Compound & System & Theory & Remark & Atoms-in-molecules (AIM) charge on the Zr undergoing attack [e] & Leaving O Bader charge [e] & Partial charge (Bader) on the attacking H of the molecule [e] & Bader charge on the transferred H atom [e] \\
\hline
a-ZrO2 & reaction Zr-O + H2 → Zr-H + H-O of one molecule with one Zr-O bond, at one 2.02 Å bond picked as typical, with the attacked Zr bonded to 7 O, and the leaving O to 3 Zr at angles of 107° and 145° to the bond, at the transition state & r²SCAN+rVV10 & a learned potential made the glass; other bonds change too; the attacked bond doesn't fully break & 2.64 & -1.26 & -0.56 & 0.57 \\